rhombohedral K₂P (space group R3̄m)
functional: r2SCAN
shear modulus: 11 GPa
Young's modulus: 28 GPa

tetragonal SrAg₃Si (space group P4/nmm)
functional: PBEsol
shear modulus: 22 GPa
Young's modulus: 60 GPa

monoclinic Fe₂Ge₃O₈ (space group C2/m)
functional: r²SCAN+U
shear modulus: 63 GPa
Young's modulus: 168 GPa

Er3Ag3Ga8 (space group Immm)
functional: r2SCAN
shear modulus: 50 GPa
Young's modulus: 128 GPa